1. amorphous InGaZnO4 of low density (5.53 g/cm³), Ga atom (bonded to 4 O at 1.81 to 1.90 Å), defect-free, quenched sample 4: HSE06 on r2SCAN geometries (remark: such values missed their lab check; a learned potential made the glass) quadrupole coupling C_Q of ⁷¹Ga 15.7 MHz
2. non-crystalline Ga₂O₃, Ga atom (bonded to 4 O; 3.88 Å from the defect) at an O vacancy (charge 0; the missing O was bonded to 3 Ga; nearest metals Ga at 1.3 Å, Ga at 1.7 Å, Ga at 2.4 Å, Ga at 3.3 Å and Ga at 3.7 Å): HSE06 on r2SCAN geometries (remark: such values missed their lab check; a learned potential made the glass) quadrupole coupling C_Q of ⁷¹Ga 22.0 MHz
3. amorphous InGaZnO_x (In/Ga/Zn molar ratio 1/4/1), Ga atom (with a share of the trapped electrons; neighbours O at 1.86, 1.88 and 1.90 Å; nearest metal Ga at 2.52 Å; 1.61 Å from the defect) at an O vacancy (charge 0; the missing O was bonded to 3 Ga; nearest metals Ga at 1.6 Å, Ga at 1.7 Å, Ga at 2.4 Å, Ga at 2.8 Å and Ga at 3.2 Å): HSE06 on r2SCAN geometries (remark: such values missed their lab check; a learned potential made the glass) quadrupole coupling C_Q of ⁷¹Ga 16.2 MHz, field-gradient asymmetry η 0.45
4. a-In-Ga-O (cation ratio In:Ga = 1:5), Ga atom (bonded to 4 O at 1.83 to 1.95 Å), quenched structure 2, no defects: r2SCAN with semicore states (remark: such values missed their lab check; a learned potential made the glass) quadrupole coupling C_Q of ⁷¹Ga 23.5 MHz
5. amorphous InGaZnO_x (In/Ga/Zn molar ratio 1/3/2), Ga atom (bonded to 5 O; 2.65 Å from the defect) at interstitial H (charge -1; as a hydroxyl; nearest metals Zn at 2.2 Å, Ga at 2.5 Å, Ga at 2.7 Å, In at 2.8 Å and Ga at 3.0 Å): LAK on r2SCAN geometries (remark: such values missed their lab check; a learned potential made the glass; it may ionize in a larger cell; metals trap two of the electrons, and in HSE06 such forms are almost never as stable as charge +1; includes a lasting rearrangement of the glass) quadrupole coupling C_Q of ⁷¹Ga 22.9 MHz
6. amorphous InGaZnO_x (In/Ga/Zn molar ratio 3/2/1), Ga atom (bonded to 4 O at 1.81 to 1.91 Å), quenched structure 1, no defects: HSE06 on r2SCAN geometries (remark: such values missed their lab check; a learned potential made the glass) quadrupole coupling C_Q of ⁷¹Ga 18.8 MHz
7. amorphous InGaZnO_x (In/Ga/Zn molar ratio 4/2/3), Ga atom (bonded to 5 O; 3.76 Å from the defect) at interstitial H (charge -1; as H on metal; nearest metals In at 1.9 Å, In at 1.9 Å, Zn at 3.5 Å, Zn at 3.5 Å and In at 3.6 Å): DFT-r2SCAN (remark: such values missed their lab check; a learned potential made the glass; usually not the lowest form at this charge; includes a lasting rearrangement of the glass) quadrupole coupling C_Q of ⁷¹Ga 13.8 MHz, field-gradient asymmetry η 0.77
8. a-In-Ga-O (cation ratio In:Ga = 3:1), Ga atom (bonded to 5 O; 3.97 Å from the defect) at an O vacancy (charge +2; the missing O was bonded to 1 In and 2 Ga; nearest metals Ga at 2.0 Å, Ga at 2.1 Å, In at 2.2 Å, Ga at 3.2 Å and In at 3.2 Å): HSE06 on r2SCAN geometries (remark: such values missed their lab check; a learned potential made the glass) quadrupole coupling C_Q of ⁷¹Ga -8.1 MHz